We ran PBEsol on Hf2N2S (P-3m1) and found that its volume per atom is 14.0 A^3/atom.

We ran PBEsol on Pb4Zr3O10 (I4/mmm) and found that its volume per atom is 14.7 A^3/atom.

We ran PBEsol on BaBr6Ca2 (P-31m) (+2.4% uniaxial strain along [0001]) (remark: without LO-TO splitting) and found that its highest optical phonon frequency at Γ is 213 1/cm.

When ordered PbS0.8Te0.2 (P3m1) is calculated with TM (remark: doubtful: it includes the strain energy of another functional's geometry), the formation energy is -0.35 eV per atom.